{"formula": "GaS/Ga₂S₃ heterobilayer with polar α-In₂Se₃-type Ga₂S₃", "case": "1×1 on 1×1 supercell, polar layer strained to match, on reversing its polarization from pointing away from GaS to pointing toward it", "xc": "rev-vdW-DF2 with spin-orbit coupling", "remark": "not checked against measurements", "change in the mean electrostatic potential at GaS's atoms relative to the polar layer's [V]": 1.367}